First-principles data

| Crystal | Symmetry | Case | Functional | Bulk elastic modulus [GPa] |
|---|---|---|---|---|
| CrCu3 | I4/mmm | on the lattice of CrAl3 | GGA-PBEsol | 59 |